r2SCAN on HSE06 geometries predicts that the C_i–F_i center in silicon (charge 0, spin 1/2, about Cs symmetry, nucleus: Si with 4 Si at 2.30 to 2.37 Å, 3.4 Å from the atom with the most spin, mean of 2 alike) (remark: sensitive to the k-mesh) has a net spin on the atom (in its Voronoi cell) of 0.045 electrons.